* YAl3N4 (space group Cm), substitutional rhodium impurity at the yttrium site (Rh_Y), ordered phase of the alloy: r2SCAN Q_Bader(Rh), q = +3 1.18 e, Q_Bader(Rh), q = +2 1.10 e, Q_Bader(Rh), q = +1 0.94 e, Q_Bader(Rh), q = -1 0.58 e, Q_Bader(Rh), q = -3 -0.37 e